DFT results

According to B3LYP-D4/C-PCM with no outer waters, [Ru(SO<sub>4</sub>)<sub>2</sub>(H<sub>2</sub>O)<sub>4</sub>]²⁻ in aqueous solution (octahedral, singlet, ligand bound by 2 sulfuryl O; ligand, in any protonation state: sulfate) has a Ru–O bond length to the sulfuryl donor of 2.138 Å, a shortest Ru–O(aqua) bond length of 2.146 Å and a longest Ru–OH2 bond length of 2.157 Å.